DFT results

[DFT (r2SCAN)] reconstructed m-HfO₂(001) (initially bare) with 0.9 O→S substitutions per nm², recoil ejection of HfS from the surface, whole-group outward normal kick of HfS (shared ligands counted), surface bonds 5 Hf-O + 2 S-Hf, Hf depth 0.88 Å below the highest atom, 1.06 nm² cell at 0 K: average Bader charge on the bonded O neighbours prior to recoil = -1.28 e